Relaxed structures from a DFT study of interstitial Ca at the Frank partial of interstitial type in Si (Fd-3m)

They can include metastable forms and reference structures, such as a clean host or a free molecule. Learned potentials proposed many of the starting structures, and made any amorphous part.

The defect in the dipole's cell (CaSi624, charge -1, net moment 1 μB), relaxed in r2SCAN:
625
Lattice="20.0514 -20.3168 -0.0005 20.2121 20.3168 -0.0013 0 0 15.3992" pbc="T T T"
Si 25.354 -12.411 0.023
Si 18.634 -9.769 0.018
Si 20.883 -9.038 0.041
Si 14.145 -6.729 0.035
Si 30.006 4.532 0.031
Si 23.362 5.91 0.049
Si 18.819 9.013 0.032
Si 21.069 9.764 0.002
Si 14.347 12.386 0.027
Si 25.371 -10.071 0.063
Si 27.659 -9.55 0.11
Si 27.655 -7.172 0.132
Si 20.901 -6.694 0.083
Si 29.923 -6.601 0.144
Si 23.177 -6.031 0.107
Si 16.377 -5.884 0.066
Si 16.386 -3.509 0.12
Si 11.81 -2.792 0.116
Si 18.66 -2.744 0.136
Si 21.054 2.736 0.143
Si 23.343 3.509 0.149
Si 16.466 3.6 0.144
Si 16.514 5.974 0.099
Si 9.784 6.548 0.135
Si 18.795 6.661 0.072
Si 12.051 7.127 0.122
Si 12.05 9.505 0.108
Si 14.334 10.043 0.06
Si 29.933 -4.215 0.204
Si 23.203 -3.671 0.151
Si 25.485 -3.015 0.185
Si 18.703 -0.372 0.2
Si 20.972 0.359 0.211
Si 14.177 2.893 0.171
Si 9.759 4.155 0.178
Si 14.18 0.477 0.284
Si 25.39 -0.648 0.356
Si 11.92 -0.287 0.426
Si 27.588 4.203 0.505
Si 27.545 0.122 0.842
Si 8.296 -1.331 1.468
Si 31.306 1.347 1.489
Si 6.008 -1.134 1.593
Si 33.609 1.154 1.624
Si 35.823 -1.945 1.75
Si 33.71 -1.111 1.69
Si 5.944 1.126 1.65
Si 3.832 1.951 1.738
Si 37.792 1.978 1.747
Si 26.871 6.221 1.662
Si 22.08 18.347 1.729
Si 19.728 -19.151 1.757
Si 17.541 -15.995 1.846
Si 6.4 -4.756 1.832
Si 8.518 -3.623 1.836
Si 26.921 2.373 1.847
Si 28.926 7.389 1.845
Si 22.137 16.005 1.827
Si 19.931 19.154 1.752
Si 24.109 -16.068 1.871
Si 19.739 -15.21 1.86
Si 26.441 -13.264 1.948
Si 13.07 -13.179 1.87
Si 19.741 -12.88 1.9
Si 15.256 -12.218 1.891
Si 21.978 -12.161 1.922
Si 15.261 -9.859 1.925
Si 10.846 -9.496 1.881
Si 17.491 -9.025 1.948
Si 10.88 -7.138 1.879
Si 33.331 -4.752 1.918
Si 35.622 -4.251 1.875
Si 31.157 3.678 1.859
Si 6.357 4.73 1.901
Si 33.287 4.805 1.855
Si 22.223 9.024 1.928
Si 28.932 9.722 1.871
Si 24.443 9.906 1.901
Si 17.719 12.147 1.917
Si 24.452 12.262 1.876
Si 19.955 12.876 1.888
Si 26.638 13.237 1.853
Si 19.943 15.209 1.851
Si 28.745 -10.463 2.039
Si 22 -9.829 1.965
Si 24.279 -9.214 1.992
Si 24.297 -6.856 2.032
Si 17.505 -6.666 1.991
Si 12.994 -5.993 1.969
Si 19.764 -5.915 2.013
Si 12.979 -3.569 2.035
Si 24.499 2.54 2.018
Si 19.943 5.882 1.997
Si 13.121 6.197 2.05
Si 22.208 6.656 1.966
Si 15.403 6.818 2.021
Si 8.697 7.478 2.046
Si 15.426 9.181 1.987
Si 17.702 9.81 1.955
Si 10.964 10.416 2.038
Si 13.258 13.238 1.955
Si 31.009 -7.526 2.055
Si 26.581 -6.255 2.066
Si 26.609 -3.86 2.113
Si 19.785 -3.559 2.06
Si 22.064 -2.863 2.083
Si 15.236 -2.725 2.054
Si 17.572 0.419 2.134
Si 17.61 2.793 2.073
Si 10.797 3.151 2.138
Si 19.901 3.517 2.056
Si 13.079 3.794 2.086
Si 28.902 -3.272 2.197
Si 22.031 -0.502 2.158
Si 15.309 -0.335 2.183
Si 24.27 0.189 2.233
Si 10.879 0.719 2.427
Si 28.79 -0.906 2.612
Si 8.823 -0.063 3.332
Si 30.823 0.062 3.37
Si 5.03 -1.924 3.54
Si 32.511 -1.596 3.607
Si 2.873 -1.16 3.643
Si 7.146 1.596 3.57
Si 34.606 1.943 3.568
Si 20.742 -18.348 3.685
Si 5.192 -4.212 3.748
Si 36.827 -1.145 3.673
Si 2.83 1.152 3.663
Si 36.767 1.17 3.654
Si 25.666 6.659 3.739
Si 18.915 18.351 3.68
Si 20.816 -16.007 3.78
Si 23.036 -15.273 3.8
Si 16.443 -15.225 3.776
Si 23.071 -12.962 3.844
Si 16.415 -12.901 3.813
Si 18.631 -12.105 3.83
Si 11.956 -10.203 3.813
Si 7.593 -7.685 3.789
Si 9.722 -6.517 3.799
Si 9.741 -4.134 3.787
Si 32.242 -3.891 3.838
Si 7.444 3.877 3.822
Si 29.906 4.152 3.793
Si 34.481 4.238 3.772
Si 23.4 5.844 3.848
Si 29.975 6.566 3.77
Si 32.1 7.747 3.789
Si 25.645 9.104 3.77
Si 27.759 10.27 3.803
Si 21.071 12.103 3.815
Si 23.281 12.924 3.794
Si 16.623 12.95 3.839
Si 23.236 15.245 3.759
Si 16.645 15.266 3.801
Si 18.86 16.006 3.771
Si 25.353 -12.412 3.874
Si 25.371 -10.072 3.916
Si 18.638 -9.766 3.871
Si 14.111 -9.142 3.853
Si 20.889 -9.03 3.894
Si 14.134 -6.751 3.894
Si 20.912 -6.682 3.936
Si 16.366 -5.895 3.92
Si 23.381 3.455 3.932
Si 16.516 5.973 3.948
Si 18.798 6.659 3.918
Si 18.821 9.011 3.88
Si 21.073 9.759 3.851
Si 14.334 10.042 3.911
Si 14.346 12.385 3.879
Si 27.659 -9.552 3.963
Si 27.657 -7.176 3.988
Si 29.929 -6.617 4.01
Si 23.193 -6.009 3.962
Si 23.227 -3.638 4.008
Si 16.379 -3.518 3.974
Si 25.518 -2.95 4.049
Si 11.808 -2.796 3.971
Si 18.653 -2.752 3.989
Si 27.943 2.594 4.002
Si 21.074 2.714 3.966
Si 14.177 2.891 4.02
Si 16.465 3.599 3.993
Si 9.76 4.155 4.029
Si 9.784 6.548 3.985
Si 12.051 7.127 3.972
Si 12.05 9.505 3.959
Si 29.943 -4.236 4.084
Si 18.689 -0.381 4.061
Si 20.956 0.344 4.071
Si 14.18 0.475 4.135
Si 25.496 -0.542 4.178
Si 11.919 -0.29 4.277
Si 27.788 0.146 4.449
Si 8.295 -1.332 5.319
Si 6.008 -1.132 5.441
Si 31.346 1.343 5.36
Si 33.721 -1.118 5.529
Si 5.943 1.128 5.5
Si 33.638 1.145 5.478
Si 19.719 -19.149 5.603
Si 35.831 -1.951 5.599
Si 3.831 1.952 5.589
Si 37.781 1.978 5.589
Si 22.075 18.352 5.577
Si 19.925 19.156 5.602
Si 24.109 -16.068 5.722
Si 17.536 -15.995 5.696
Si 19.736 -15.21 5.71
Si 13.054 -13.191 5.712
Si 15.242 -12.221 5.736
Si 10.805 -9.548 5.733
Si 10.875 -7.177 5.73
Si 6.399 -4.76 5.682
Si 35.624 -4.254 5.726
Si 8.515 -3.624 5.688
Si 31.145 3.651 5.7
Si 33.264 4.795 5.698
Si 26.757 5.968 5.737
Si 28.833 7.209 5.71
Si 28.908 9.587 5.718
Si 24.476 9.834 5.708
Si 24.468 12.212 5.697
Si 19.953 12.875 5.734
Si 26.635 13.23 5.704
Si 19.941 15.209 5.698
Si 22.132 16.012 5.672
Si 26.443 -13.265 5.798
Si 19.742 -12.879 5.75
Si 21.98 -12.159 5.773
Si 15.261 -9.862 5.774
Si 22.004 -9.826 5.815
Si 24.282 -9.208 5.843
Si 17.492 -9.02 5.798
Si 17.513 -6.659 5.841
Si 12.981 -6.005 5.82
Si 33.33 -4.745 5.764
Si 6.357 4.73 5.751
Si 19.959 5.874 5.832
Si 22.239 6.627 5.785
Si 22.239 8.997 5.761
Si 15.426 9.179 5.835
Si 17.702 9.809 5.802
Si 17.718 12.146 5.765
Si 13.258 13.243 5.805
Si 28.747 -10.464 5.89
Si 31.012 -7.533 5.917
Si 24.304 -6.849 5.884
Si 26.587 -6.242 5.917
Si 19.775 -5.898 5.864
Si 12.977 -3.577 5.886
Si 19.805 -3.536 5.909
Si 22.091 -2.819 5.934
Si 15.231 -2.728 5.905
Si 24.473 2.689 5.905
Si 17.618 2.792 5.915
Si 19.916 3.51 5.888
Si 26.727 3.523 5.858
Si 13.08 3.792 5.935
Si 13.122 6.194 5.897
Si 15.404 6.816 5.869
Si 8.698 7.477 5.896
Si 10.966 10.412 5.893
Si 26.619 -3.841 5.967
Si 22.11 -0.445 5.996
Si 15.304 -0.337 6.037
Si 17.565 0.417 5.989
Si 10.798 3.151 5.988
Si 28.902 -3.225 6.05
Si 24.375 0.299 6.063
Si 10.88 0.719 6.277
Si 28.815 -0.814 6.417
Si 8.823 -0.061 7.179
Si 30.855 0.063 7.233
Si 5.027 -1.921 7.387
Si 7.145 1.597 7.419
Si 34.621 1.944 7.421
Si 20.734 -18.348 7.533
Si 32.531 -1.597 7.456
Si 2.871 -1.157 7.49
Si 36.826 -1.146 7.524
Si 2.824 1.154 7.512
Si 36.777 1.17 7.508
Si 18.914 18.35 7.532
Si 20.813 -16.006 7.63
Si 16.434 -15.224 7.623
Si 7.604 -7.702 7.626
Si 9.721 -6.521 7.64
Si 5.188 -4.208 7.591
Si 9.747 -4.138 7.632
Si 34.471 4.237 7.614
Si 29.981 6.561 7.633
Si 32.097 7.743 7.636
Si 27.759 10.25 7.638
Si 23.285 12.91 7.611
Si 23.237 15.236 7.588
Si 18.861 16.005 7.62
Si 23.035 -15.273 7.65
Si 23.074 -12.961 7.693
Si 16.411 -12.901 7.656
Si 25.356 -12.41 7.723
Si 18.629 -12.103 7.676
Si 11.952 -10.211 7.657
Si 18.641 -9.762 7.718
Si 14.105 -9.143 7.698
Si 20.892 -9.023 7.742
Si 14.136 -6.753 7.739
Si 32.245 -3.887 7.69
Si 7.445 3.877 7.671
Si 29.927 4.172 7.654
Si 23.355 5.879 7.738
Si 25.585 6.748 7.655
Si 18.824 9.008 7.722
Si 25.618 9.151 7.653
Si 21.077 9.749 7.684
Si 21.074 12.095 7.654
Si 14.347 12.387 7.727
Si 16.625 12.948 7.689
Si 16.647 15.263 7.65
Si 25.374 -10.069 7.765
Si 27.662 -9.547 7.812
Si 27.66 -7.168 7.837
Si 20.918 -6.674 7.785
Si 23.198 -5.995 7.811
Si 16.367 -5.893 7.768
Si 16.384 -3.515 7.821
Si 11.807 -2.794 7.818
Si 18.659 -2.746 7.837
Si 21.048 2.728 7.83
Si 27.887 2.786 7.847
Si 23.324 3.5 7.815
Si 16.472 3.599 7.838
Si 16.52 5.972 7.791
Si 9.785 6.545 7.835
Si 18.805 6.656 7.756
Si 12.054 7.119 7.82
Si 12.053 9.494 7.807
Si 14.335 10.042 7.76
Si 29.928 -6.598 7.859
Si 29.939 -4.206 7.934
Si 23.237 -3.621 7.857
Si 25.524 -2.922 7.897
Si 18.708 -0.376 7.903
Si 20.98 0.357 7.909
Si 14.181 2.893 7.868
Si 9.76 4.154 7.878
Si 25.506 -0.504 8.024
Si 14.179 0.478 7.987
Si 11.92 -0.288 8.127
Si 27.759 0.266 8.223
Si 8.295 -1.329 9.164
Si 31.361 1.351 9.217
Si 6.008 -1.132 9.289
Si 5.942 1.128 9.348
Si 33.649 1.146 9.329
Si 33.722 -1.117 9.387
Si 3.828 1.95 9.437
Si 37.783 1.979 9.444
Si 22.078 18.347 9.422
Si 19.721 -19.15 9.457
Si 17.532 -15.995 9.542
Si 6.4 -4.755 9.52
Si 8.517 -3.621 9.528
Si 35.832 -1.953 9.453
Si 24.45 12.263 9.54
Si 26.635 13.238 9.533
Si 19.944 15.205 9.544
Si 22.135 16.005 9.51
Si 19.929 19.155 9.451
Si 24.109 -16.069 9.571
Si 19.733 -15.209 9.558
Si 26.443 -13.266 9.647
Si 13.061 -13.187 9.555
Si 19.746 -12.878 9.594
Si 15.247 -12.217 9.582
Si 21.983 -12.156 9.619
Si 15.264 -9.858 9.617
Si 10.806 -9.538 9.574
Si 17.494 -9.016 9.644
Si 10.877 -7.171 9.572
Si 33.332 -4.745 9.614
Si 35.626 -4.256 9.575
Si 31.155 3.656 9.558
Si 6.357 4.729 9.6
Si 33.269 4.799 9.551
Si 26.728 6.051 9.609
Si 28.829 7.236 9.556
Si 22.219 9.022 9.618
Si 28.909 9.605 9.564
Si 17.706 9.806 9.648
Si 24.436 9.909 9.55
Si 17.721 12.143 9.613
Si 19.956 12.87 9.579
Si 28.748 -10.466 9.737
Si 22.007 -9.822 9.663
Si 24.285 -9.202 9.691
Si 24.308 -6.84 9.731
Si 17.516 -6.655 9.687
Si 12.983 -6 9.663
Si 19.778 -5.892 9.712
Si 12.98 -3.574 9.731
Si 19.9 3.52 9.75
Si 26.689 3.623 9.749
Si 19.935 5.884 9.691
Si 13.125 6.195 9.748
Si 22.195 6.656 9.654
Si 15.408 6.816 9.716
Si 8.698 7.476 9.744
Si 15.429 9.178 9.682
Si 10.968 10.405 9.734
Si 13.258 13.242 9.654
Si 31.014 -7.542 9.753
Si 26.591 -6.23 9.764
Si 26.62 -3.822 9.812
Si 19.809 -3.529 9.758
Si 22.095 -2.809 9.783
Si 15.234 -2.725 9.752
Si 22.114 -0.434 9.846
Si 17.576 0.42 9.834
Si 24.46 2.716 9.763
Si 17.611 2.794 9.77
Si 10.799 3.152 9.837
Si 13.082 3.793 9.785
Si 28.897 -3.177 9.89
Si 15.312 -0.335 9.882
Si 24.374 0.321 9.913
Si 10.879 0.72 10.125
Si 28.784 -0.725 10.25
Si 8.822 -0.062 11.027
Si 30.844 0.079 11.084
Si 5.03 -1.921 11.235
Si 32.515 -1.595 11.305
Si 2.871 -1.164 11.34
Si 7.144 1.596 11.268
Si 34.616 1.946 11.277
Si 20.74 -18.349 11.384
Si 5.192 -4.21 11.437
Si 36.832 -1.145 11.373
Si 2.827 1.149 11.362
Si 36.775 1.17 11.363
Si 23.232 15.254 11.441
Si 18.92 18.349 11.382
Si 20.815 -16.007 11.477
Si 23.036 -15.273 11.498
Si 16.439 -15.223 11.476
Si 23.072 -12.962 11.542
Si 16.425 -12.899 11.496
Si 18.639 -12.102 11.521
Si 11.967 -10.184 11.496
Si 14.117 -9.128 11.542
Si 7.597 -7.667 11.464
Si 9.722 -6.505 11.479
Si 9.744 -4.126 11.476
Si 32.24 -3.891 11.536
Si 7.444 3.876 11.521
Si 29.937 4.236 11.503
Si 34.473 4.241 11.467
Si 30.002 6.619 11.474
Si 25.528 6.882 11.456
Si 32.12 7.776 11.477
Si 25.585 9.251 11.48
Si 21.067 9.762 11.543
Si 27.75 10.297 11.467
Si 21.069 12.106 11.509
Si 16.628 12.947 11.539
Si 23.274 12.937 11.463
Si 16.65 15.263 11.5
Si 18.866 16.003 11.468
Si 25.354 -12.411 11.571
Si 25.373 -10.072 11.611
Si 18.643 -9.762 11.564
Si 20.893 -9.024 11.59
Si 14.142 -6.741 11.583
Si 20.917 -6.674 11.633
Si 16.373 -5.885 11.614
Si 23.341 5.91 11.588
Si 16.514 5.974 11.647
Si 18.795 6.661 11.617
Si 18.818 9.013 11.578
Si 14.337 10.04 11.608
Si 14.349 12.384 11.574
Si 27.661 -9.551 11.657
Si 27.66 -7.175 11.678
Si 29.929 -6.609 11.682
Si 23.196 -5.998 11.659
Si 23.232 -3.624 11.706
Si 16.387 -3.509 11.669
Si 25.517 -2.929 11.747
Si 11.808 -2.79 11.663
Si 18.661 -2.741 11.685
Si 21.048 2.739 11.686
Si 14.179 2.893 11.72
Si 23.324 3.523 11.675
Si 16.467 3.6 11.693
Si 9.761 4.154 11.727
Si 9.785 6.547 11.684
Si 12.054 7.124 11.671
Si 12.053 9.501 11.657
Si 29.935 -4.225 11.751
Si 18.713 -0.37 11.753
Si 20.986 0.366 11.762
Si 14.181 0.478 11.833
Si 27.849 2.939 11.751
Si 25.467 -0.513 11.881
Si 11.921 -0.287 11.974
Si 27.702 0.247 12.109
Si 8.295 -1.327 13.014
Si 6.007 -1.133 13.14
Si 31.374 1.351 13.077
Si 33.719 -1.115 13.227
Si 5.943 1.126 13.199
Si 33.662 1.155 13.201
Si 19.725 -19.151 13.306
Si 35.832 -1.949 13.298
Si 3.83 1.949 13.287
Si 37.788 1.979 13.295
Si 22.08 18.346 13.278
Si 19.931 19.153 13.303
Si 24.109 -16.07 13.42
Si 17.54 -15.995 13.391
Si 19.739 -15.21 13.407
Si 13.094 -13.16 13.388
Si 19.741 -12.879 13.447
Si 15.276 -12.208 13.423
Si 10.824 -9.508 13.413
Si 10.876 -7.145 13.415
Si 6.399 -4.748 13.373
Si 35.626 -4.254 13.422
Si 8.518 -3.619 13.379
Si 31.153 3.729 13.422
Si 6.357 4.729 13.449
Si 33.297 4.824 13.417
Si 26.674 6.277 13.384
Si 28.848 7.326 13.38
Si 28.908 9.68 13.394
Si 24.421 9.95 13.404
Si 24.44 12.293 13.393
Si 19.956 12.875 13.435
Si 26.634 13.248 13.386
Si 19.944 15.208 13.398
Si 22.138 16.004 13.372
Si 26.442 -13.265 13.496
Si 21.979 -12.16 13.47
Si 15.273 -9.848 13.462
Si 22.002 -9.827 13.512
Si 24.281 -9.211 13.538
Si 17.502 -9.013 13.491
Si 17.518 -6.651 13.535
Si 12.989 -5.992 13.51
Si 33.333 -4.753 13.455
Si 19.937 5.886 13.547
Si 22.2 6.662 13.518
Si 22.217 9.031 13.474
Si 15.426 9.18 13.535
Si 17.703 9.81 13.504
Si 17.72 12.146 13.466
Si 13.259 13.237 13.5
Si 28.747 -10.463 13.586
Si 31.008 -7.525 13.598
Si 24.302 -6.853 13.577
Si 26.588 -6.248 13.604
Si 19.779 -5.891 13.56
Si 12.979 -3.568 13.578
Si 19.809 -3.526 13.605
Si 22.096 -2.807 13.633
Si 15.235 -2.723 13.6
Si 17.612 2.796 13.623
Si 24.471 2.754 13.629
Si 19.903 3.521 13.607
Si 13.08 3.794 13.636
Si 26.602 3.92 13.647
Si 13.122 6.196 13.6
Si 15.404 6.818 13.57
Si 8.698 7.478 13.594
Si 10.965 10.417 13.585
Si 26.619 -3.852 13.651
Si 28.904 -3.223 13.706
Si 22.12 -0.423 13.7
Si 15.309 -0.333 13.73
Si 17.572 0.421 13.681
Si 10.798 3.152 13.687
Si 24.389 0.329 13.788
Si 10.879 0.719 13.975
Si 28.662 -0.845 14.241
Ca 28.818 2.038 14.453
Si 8.823 -0.063 14.88
Si 30.834 -0.023 14.924
Si 5.032 -1.924 15.088
Si 7.145 1.595 15.119
Si 34.63 1.951 15.143
Si 20.742 -18.349 15.234
Si 32.545 -1.633 15.152
Si 2.874 -1.162 15.193
Si 36.828 -1.147 15.224
Si 2.83 1.15 15.213
Si 36.785 1.168 15.214
Si 18.917 18.349 15.232
Si 20.816 -16.007 15.328
Si 23.036 -15.274 15.348
Si 16.452 -15.221 15.324
Si 11.987 -10.128 15.346
Si 7.596 -7.655 15.321
Si 9.728 -6.503 15.336
Si 5.194 -4.213 15.295
Si 9.743 -4.123 15.33
Si 34.492 4.244 15.326
Si 30.087 6.839 15.299
Si 25.522 6.966 15.306
Si 32.217 7.853 15.321
Si 25.574 9.314 15.337
Si 27.764 10.311 15.33
Si 23.282 12.923 15.339
Si 23.236 15.244 15.306
Si 18.863 16.004 15.321
Si 23.071 -12.962 15.392
Si 16.415 -12.899 15.358
Si 18.631 -12.107 15.376
Si 14.141 -9.111 15.393
Si 32.244 -3.918 15.385
Si 7.444 3.877 15.371
Si 21.071 12.107 15.364
Si 16.625 12.951 15.39
Si 16.646 15.267 15.351
